We ran r2SCAN on VFePd4 intermetallic (Cmmm) (remark: doubtful) and found that its density of states within about 0.4 eV of the Fermi level is 0.642 states/eV per atom, its shear modulus (Hill average) is 73.82 GPa, its Young's modulus (Hill average) is 194.0 GPa, its largest spin moment on one atom is 3.334 μB, its Poisson's ratio (Hill average) is 0.314 and its longitudinal speed of sound in a polycrystal is 5.141 km/s.

When Ba3As2Sb (P-62m) (-1.2% biaxial strain in the (10-10) plane) is calculated with PBEsol (remark: doubtful: the gap is so narrow that the bands may be crossed or inverted), the calculated band gap is 0.10 eV.